| compound | symmetry | theory | result |
|---|---|---|---|
| TaFe2B | Cmcm | r2SCAN | G-modulus 162 GPa; E 396 GPa; ν 0.22; calculated density 11.4 g cm⁻³; B 239 GPa; universal elastic anisotropy index 0.30 |
| TaCo3In2 | P4/mmm | r2SCAN | atomic volume 14.9 Å³ per atom |